Task: estimate the DFT (PBEsol) result for PdNi2Sn in P4/mmm.
Answer: elastic stiffness constant C33 248.8 GPa, elastic stiffness constant C44 103.4 GPa, Drude plasma energy ħω_p averaged over directions 1.715 eV, ωp (basal plane) 1.658 eV, c-axis Drude plasma frequency 1.825 eV and ρ × λ (directional average) 35.19 10⁻¹⁶ Ω m²

Task: estimate the DFT (PBEsol) result for Au1 Sc3 Si2 Zn3 in P-62m.
Answer: elastic stiffness constant C33 188.9 GPa, elastic stiffness constant C44 89.15 GPa, ν (Hill average) 0.246, vL (polycrystal) 5.623 km/s, vt (polycrystal) 3.262 km/s and Debye temperature derived from elastic moduli 422.8 K

Q: What does DFT (PBEsol) give for N2 W1 Zn1 in P63mc?
A: The elastic stiffness constant C33 is 656.0 GPa, the elastic stiffness constant C44 is 76.21 GPa, the ν (Hill average) is 0.285, the vL (polycrystal) is 6.351 km/s, the vt (polycrystal) is 3.482 km/s and the Debye temperature derived from elastic moduli is 528.6 K.

Q: What does DFT (PBEsol) give for SrAuZn2Ge in I4mm?
A: The elastic stiffness constant C33 is 126.5 GPa, the elastic stiffness constant C44 is 35.19 GPa, the Drude plasma energy ħω_p averaged over directions is 5.438 eV, the ωp (basal plane) is 4.883 eV, the c-axis Drude plasma frequency is 6.407 eV and the ρ × λ (directional average) is 14.98 10⁻¹⁶ Ω m².

Task: estimate the DFT (PBEsol) result for Au1 In1 Zr1 in P63mc.
Answer: elastic stiffness constant C33 128.7 GPa, elastic stiffness constant C44 59.39 GPa, ν (Hill average) 0.294, vL (polycrystal) 4.115 km/s, vt (polycrystal) 2.224 km/s and Debye temperature derived from elastic moduli 270.5 K

Q: What does hybrid DFT (HSE06) give for Mg2PtGaO6 in R3?
A: The elastic stiffness constant C33 is 291.2 GPa, the elastic stiffness constant C44 is 85.23 GPa, the ν (Hill average) is 0.320, the vL (polycrystal) is 6.739 km/s, the vt (polycrystal) is 3.470 km/s and the Debye temperature derived from elastic moduli is 534.6 K.

Q: What does DFT (PBEsol) give for K2CaTa2O7 in I4/mmm?
A: The elastic stiffness constant C33 is 137.9 GPa, the elastic stiffness constant C44 is 33.80 GPa, the ν (Hill average) is 0.262, the vL (polycrystal) is 5.664 km/s, the vt (polycrystal) is 3.218 km/s and the Debye temperature derived from elastic moduli is 441.4 K.

Task: estimate the hybrid DFT (HSE06) result for Rh3Ga in P63/mmc.
Answer: elastic stiffness constant C33 450.8 GPa, elastic stiffness constant C44 39.59 GPa, ν (Hill average) 0.383, vL (polycrystal) 5.329 km/s, vt (polycrystal) 2.322 km/s and Debye temperature derived from elastic moduli 326.9 K